Computed values

| Crystal | Space group | Theory | Result |
|---|---|---|---|
| tetragonal zinc diselenide (ZnSe$_{2}$) | P-42$_{1}$m | r2SCAN | average volume per atom 26 Å³/atom |
| monoclinic Cd$_{2}$ZnTe$_{3}$ | Cc | derived from AMSET without the carriers' screening of phonons (r2SCAN's bands fitted to HSE06's, with spin-orbit coupling), and from the phonons' Boltzmann equation (r2SCAN+rVV10) | peak n-type ZT at 600 K with the lattice thermal conductivity scaled from 300 K 0.152 |